First-principles data

With HSE06 (partly with r2SCAN force constants) + T-matrix and Boltzmann transport, we obtain for a substitutional N impurity in c-elemental silicon (1×10²⁰ cm⁻³ defects in the -1 charge state, N displaced from the lattice site on relaxation, without phonon–carrier scattering) (remark: the same calculation in r2SCAN missed its lab check on dopants that give free carriers; from a small supercell, whose images affect the defect strongly) a lattice thermal conductivity κ<sub>L</sub> at room temperature in the mass-only approximation for defect scattering of 158 W/mK and a LTC at room temperature with the defect modelled solely by changes in interatomic force constants of 71.2 W/mK.

With HSE06 (partly with r2SCAN force constants) + T-matrix and Boltzmann transport, we obtain for Ni on the Al site in α-aluminium oxide (space group R-3c, No. 167) (charge state +1, free-carrier scattering neglected, defect concentration 1 × 10²⁰ cm⁻³, directionally averaged) (remark: the same calculation in r2SCAN missed its lab check on dopants that give free carriers; the defect's scattering is probably a little low) a phonon thermal conductivity k<sub>ph</sub> at room temperature for a Casimir length of 20 nm of 11.9 W/mK, a phonon thermal conductivity k<sub>ph</sub> at room temperature for a Casimir length of 100 nm of 19.6 W/mK and a phonon thermal conductivity k<sub>ph</sub> at room temperature for a Casimir length of 1000 nm of 28.8 W/mK.

Calculations on interstitial Cu in beta-Ga2O3 (space group C2/m) (charge +1, no free-carrier scattering, 1e20 defects/cm³, averaged over directions) with PBEsol (partly with r2SCAN force constants) + T-matrix and Boltzmann transport (remark: the same calculation in r2SCAN missed its lab check on dopants that give free carriers; the defect's scattering is probably a little low) yield a lattice thermal conductivity κ<sub>L</sub> at room temperature with the defect modeled as a massless force-constant perturbation of 14.9 W/mK.

Calculations on interstitial F in C (space group Fd-3m) (charge +1, no free-carrier scattering) with r2SCAN + T-matrix and Boltzmann transport (remark: this method missed its lab check on dopants that give free carriers; rough, as an atom is too loosely held to be harmonic) yield a lattice heat conductivity for 1 × 10¹⁷ defects per cubic centimetre at room temperature of 2330 W/mK, a κ<sub>L</sub> at room temperature with 1 × 10¹⁸ defects/cm³ of 2270 W/mK, a κ<sub>ph</sub> (T = 300 K, n<sub>def</sub> = 1 × 10¹⁹ cm⁻³) of 1820 W/mK, a κ<sub>latt</sub>(300 K) at a defect concentration of 1×10²⁰ cm⁻³ of 888 W/mK and a k<sub>L</sub> (300 K, defect conc. 1e21 cm⁻³) of 308 W/mK.

Calculations on N on the C site in 4H-carborundum (4H polytype, C(h) site, q = +1, no phonon-carrier scattering, defect concentration 1×10²⁰ cm⁻³, directionally averaged) with HSE06 (partly with r2SCAN force constants) + T-matrix and Boltzmann transport (remark: the same calculation in r2SCAN missed its lab check on dopants that give free carriers; the defect's scattering is probably a little low) yield a phonon thermal conductivity k<sub>ph</sub> at room temperature for a Casimir length of 20 nm of 32.3 W/mK, a phonon thermal conductivity k<sub>ph</sub> at room temperature for a Casimir length of 100 nm of 94.4 W/mK and a phonon thermal conductivity k<sub>ph</sub> at room temperature for a Casimir length of 1000 nm of 240 W/mK.

Calculations on a vacancy on the Ge sublattice of zincblende Ge<sub>0.5</sub>Si<sub>0.5</sub> (space group F-43m, No. 216) (ordered model, q = +2, without phonon-carrier scattering) with r2SCAN + T-matrix and Boltzmann transport (remark: this method missed its lab check on dopants that give free carriers; rough, as it's largely extrapolated to long waves; the real, disordered material conducts heat much less well; a lower structure may have been missed; this charge state may not be the stable one; rough, as an atom is too loosely held to be harmonic; sensitive to a small gap between the defect's levels) yield a k<sub>L</sub> (300 K, defect conc. 1e21 cm⁻³) of 7.12 W/mK.

With PBEsol (partly with r2SCAN force constants) + T-matrix and Boltzmann transport, we obtain for H in an interstitial position in diamond-cubic germanium (q = +1, no scattering by free electrons or holes) (remark: the same calculation in r2SCAN missed its lab check on dopants that give free carriers; the host's gap nearly or wholly closes in this functional; rough, as an atom is too loosely held to be harmonic) a lattice heat conductivity for 1 × 10¹⁷ defects per cubic centimetre at room temperature of 49.9 W/mK, a κ<sub>L</sub> at room temperature with 1 × 10¹⁸ defects/cm³ of 49.8 W/mK, a κ<sub>ph</sub> (T = 300 K, n<sub>def</sub> = 1 × 10¹⁹ cm⁻³) of 48.5 W/mK, a κ<sub>latt</sub>(300 K) at a defect concentration of 1×10²⁰ cm⁻³ of 42.4 W/mK and a k<sub>L</sub> (300 K, defect conc. 1e21 cm⁻³) of 29.1 W/mK.

Calculations on Cu on the In site in bixbyite indium sesquioxide (indium site of point symmetry S<sub>6</sub>, charge-neutral, total spin moment 2 μ<sub>B</sub> per defect) with r2SCAN + T-matrix and Boltzmann transport (remark: this method missed its lab check; leaves out scattering by the defect's spin or reorientation) yield a lattice heat conductivity for 1 × 10¹⁷ defects per cubic centimetre at room temperature of 13.4 W/mK, a κ<sub>L</sub> at room temperature with 1 × 10¹⁸ defects/cm³ of 13.4 W/mK, a κ<sub>ph</sub> (T = 300 K, n<sub>def</sub> = 1 × 10¹⁹ cm⁻³) of 13.4 W/mK, a κ<sub>latt</sub>(300 K) at a defect concentration of 1×10²⁰ cm⁻³ of 12.8 W/mK and a k<sub>L</sub> (300 K, defect conc. 1e21 cm⁻³) of 10.3 W/mK.

Calculations on Cu on In's site in zinc-blende InP (space group F-43m) (charge -2, no free-carrier scattering, 1e20 defects/cm³) with HSE06 (partly with r2SCAN force constants) + T-matrix and Boltzmann transport (remark: the same calculation in r2SCAN missed its lab check on dopants that give free carriers; the defect's scattering is probably a little low; the change in the bonds probably reaches beyond the atoms calculated) yield a LTC at room temperature with the defect modelled solely by changes in interatomic force constants of 46.1 W/mK.

Calculations on Fe on the Zn site in ZnInGaO<sub>4</sub> (IGZO) (space group R3m, No. 160) (ordered approximant, 1e20 defects/cc, each with charge +2 and 4 unpaired e⁻, excl. free-carrier scattering, directional avg.) with r2SCAN + T-matrix and Boltzmann transport (remark: this method missed its lab check on dopants that give free carriers; the defect's scattering is probably a little low; leaves out scattering by the defect's spin or reorientation; the real, disordered material conducts heat much less well) yield a LTC at room temperature with the defect modelled solely by changes in interatomic force constants of 20.9 W/mK.

Calculations on As on N's site in wurtzite GaN (space group P63mc) (charge +1, 1 unpaired electron, no free-carrier scattering, 1e20 defects/cm³) with HSE06 (partly with r2SCAN force constants) + T-matrix and Boltzmann transport (remark: the same calculation in r2SCAN missed its lab check on dopants that give free carriers; the defect's scattering is probably a little low; leaves out scattering by the defect's spin or reorientation; rough, as its electronic state depends on the k-points) yield a κ<sub>L</sub> (⊥ c, 300 K) of 75.2 W/mK and a phonon thermal conductivity parallel to the c-axis at room temperature of 82.7 W/mK.

Calculations on N on the O site in monoclinic hafnium dioxide (threefold-coordinated O site, -1 charge state, free-carrier scattering neglected, defect concentration 1×10²⁰ cm⁻³, directionally averaged) with PBEsol (partly with r2SCAN force constants) + T-matrix and Boltzmann transport (remark: the same calculation in r2SCAN missed its lab check on dopants that give free carriers; the host's anharmonic force constants fit less well than usual) yield a lattice thermal conductivity κ<sub>L</sub> at room temperature in the mass-only approximation for defect scattering of 13.1 W/mK.

Calculations on I on the As site in cubic gallium monoarsenide ([defect] = 1×10²⁰ cm⁻³, q = +2, ignoring scattering from mobile carriers) with HSE06 (partly with r2SCAN force constants) + T-matrix and Boltzmann transport (remark: the same calculation in r2SCAN missed its lab check on dopants that give free carriers) yield a lattice thermal conductivity κ<sub>L</sub> at room temperature in the mass-only approximation for defect scattering of 39.3 W/mK.

With r2SCAN + T-matrix and Boltzmann transport, we obtain for a vacancy on O's site in rutile SnO2 (space group P42/mnm) (charge +2, no free-carrier scattering, 1e20 defects/cm³, averaged over directions) (remark: this method missed its lab check on dopants that give free carriers; the defect's scattering is probably a little low; a lower structure may have been missed; this charge state may not be the stable one) a phonon thermal conductivity k<sub>ph</sub> at room temperature for a Casimir length of 20 nm of 10.1 W/mK, a phonon thermal conductivity k<sub>ph</sub> at room temperature for a Casimir length of 100 nm of 17.5 W/mK and a phonon thermal conductivity k<sub>ph</sub> at room temperature for a Casimir length of 1000 nm of 26.4 W/mK.

Calculations on Pb on the Al site in wurtzite aluminium nitride (charge state -1, free-carrier scattering neglected, defect concentration 1 × 10²⁰ cm⁻³, directionally averaged) with PBEsol (partly with r2SCAN force constants) + T-matrix and Boltzmann transport (remark: the same calculation in r2SCAN missed its lab check on dopants that give free carriers; the defect's scattering is probably a little low) yield a phonon thermal conductivity k<sub>ph</sub> at room temperature for a Casimir length of 20 nm of 25.9 W/mK, a phonon thermal conductivity k<sub>ph</sub> at room temperature for a Casimir length of 100 nm of 49.0 W/mK and a phonon thermal conductivity k<sub>ph</sub> at room temperature for a Casimir length of 1000 nm of 67.0 W/mK.

With HSE06 (partly with r2SCAN force constants) + T-matrix and Boltzmann transport, we obtain for N on the As site in ZB indium monoarsenide (neutral charge state, defect density 1×10²⁰ cm⁻³) (remark: the same calculation in r2SCAN missed its lab check) a phonon thermal conductivity k<sub>ph</sub> at room temperature for a Casimir length of 20 nm of 2.98 W/mK, a phonon thermal conductivity k<sub>ph</sub> at room temperature for a Casimir length of 100 nm of 6.47 W/mK and a phonon thermal conductivity k<sub>ph</sub> at room temperature for a Casimir length of 1000 nm of 13.5 W/mK.

With PBEsol (partly with r2SCAN force constants) + T-matrix and Boltzmann transport, we obtain for Fe on B's site in BN (space group F-43m) (charge +1, no free-carrier scattering, 1e20 defects/cm³) (remark: the same calculation in r2SCAN missed its lab check on dopants that give free carriers; from a small supercell, whose images affect the defect strongly) a lattice thermal conductivity κ<sub>L</sub> at room temperature in the mass-only approximation for defect scattering of 391 W/mK.

Calculations on a vacancy on the P sublattice of zincblende aluminum monophosphide (q = +3, no scattering by free electrons or holes) with HSE06 (partly with r2SCAN force constants) + T-matrix and Boltzmann transport (remark: the same calculation in r2SCAN missed its lab check on dopants that give free carriers; the defect's scattering is probably a little low; a lower structure may have been missed; this charge state may not be the stable one) yield a lattice heat conductivity for 1 × 10¹⁷ defects per cubic centimetre at room temperature of 105 W/mK, a κ<sub>L</sub> at room temperature with 1 × 10¹⁸ defects/cm³ of 102 W/mK, a κ<sub>ph</sub> (T = 300 K, n<sub>def</sub> = 1 × 10¹⁹ cm⁻³) of 80.9 W/mK, a κ<sub>latt</sub>(300 K) at a defect concentration of 1×10²⁰ cm⁻³ of 36.2 W/mK and a k<sub>L</sub> (300 K, defect conc. 1e21 cm⁻³) of 11.6 W/mK.

Calculations on C on Mg's site in MgO (space group Fm-3m) (charge -2, 2 unpaired electrons, C relaxed off the site, like an interstitial beside a vacancy, no free-carrier scattering, 1e20 defects/cm³) with HSE06 (partly with r2SCAN force constants) + T-matrix and Boltzmann transport (remark: the same calculation in r2SCAN missed its lab check on dopants that give free carriers; leaves out scattering by the defect's spin or reorientation) yield a lattice thermal conductivity κ<sub>L</sub> at room temperature in the mass-only approximation for defect scattering of 52.6 W/mK.

With r2SCAN + T-matrix and Boltzmann transport, we obtain for As on the B site in zincblende boron monophosphide (space group F-43m, No. 216) ([defect] = 1×10²⁰ cm⁻³, q = +2, ignoring scattering from mobile carriers) (remark: this method missed its lab check on dopants that give free carriers) a lattice thermal conductivity κ<sub>L</sub> at room temperature in the mass-only approximation for defect scattering of 168 W/mK and a LTC at room temperature with the defect modelled solely by changes in interatomic force constants of 346 W/mK.

With r2SCAN + T-matrix and Boltzmann transport, we obtain for Zr on the B site in c-boron monoarsenide (off-centre Zr configuration with q = +1, phonon–electron scattering omitted) (remark: this method missed its lab check on dopants that give free carriers; rough, as it's largely extrapolated to long waves) a k<sub>L</sub> (300 K, defect conc. 1e21 cm⁻³) of 35.0 W/mK.

With r2SCAN + T-matrix and Boltzmann transport, we obtain for a vacancy on the O sublattice of baddeleyite (zirconium oxide) (4-fold coordinated O site, defect charge +2, 1e20 defects per cm³, isotropic average, scattering by free carriers not included) (remark: this method missed its lab check on dopants that give free carriers; the defect's scattering is probably a little low; the host's anharmonic force constants fit less well than usual; a lower structure may have been missed; this charge state may not be the stable one) a phonon thermal conductivity k<sub>ph</sub> at room temperature for a Casimir length of 20 nm of 4.50 W/mK, a phonon thermal conductivity k<sub>ph</sub> at room temperature for a Casimir length of 100 nm of 6.37 W/mK and a phonon thermal conductivity k<sub>ph</sub> at room temperature for a Casimir length of 1000 nm of 8.28 W/mK.

With r2SCAN + T-matrix and Boltzmann transport, we obtain for Si on Zn's site in wurtzite ZnO (space group P63mc) (charge +2, no free-carrier scattering, 1e20 defects/cm³) (remark: this method missed its lab check on dopants that give free carriers; the defect's scattering is probably a little low) a κ<sub>L</sub> (⊥ c, 300 K) of 33.1 W/mK and a phonon thermal conductivity parallel to the c-axis at room temperature of 35.8 W/mK.

Calculations on Be on Si's site in β-Si3N4 (space group P63/m) (charge -2, no free-carrier scattering, averaged over directions) with r2SCAN + T-matrix and Boltzmann transport (remark: this method missed its lab check on dopants that give free carriers; the defect's scattering is probably a little low; the change in the bonds probably reaches beyond the atoms calculated; this method makes the pure crystal's conductivity far too high) yield a lattice heat conductivity for 1 × 10¹⁷ defects per cubic centimetre at room temperature of 205 W/mK, a κ<sub>L</sub> at room temperature with 1 × 10¹⁸ defects/cm³ of 204 W/mK, a κ<sub>ph</sub> (T = 300 K, n<sub>def</sub> = 1 × 10¹⁹ cm⁻³) of 198 W/mK, a κ<sub>latt</sub>(300 K) at a defect concentration of 1×10²⁰ cm⁻³ of 161 W/mK and a k<sub>L</sub> (300 K, defect conc. 1e21 cm⁻³) of 84.8 W/mK.